c-BN, complex of a B vacancy and a S dopant on a N site (VB–SN), spin-1/2 center with charge +1, near-Cs symmetry by PBEsol on HSE06 geometries (remark: may be spin-contaminated) => N↑ − N↓ summed over all B atoms 0.07 electrons, N↑ − N↓ summed over all N atoms 0.89 electrons, N↑ − N↓ summed over all S atoms 0.05 electrons